First-principles data

crystal, space group, functional, result
NbScH4, "P4/mmm, no. 123", r2SCAN meta-GGA, interband ε2 at 3 eV 9.3; interband ε2 at 5 eV 5.1
Pt6Sc5Y, "Cmmm, no. 65", r2SCAN meta-GGA, interband ε2 at 0.5 eV 20; interband ε2 at 0.75 eV 7.0; interband ε2 at 1 eV 7.1; interband ε2 at 1.25 eV 14; interband ε2 at 1.5 eV 8.8; interband ε2 at 2 eV 7.8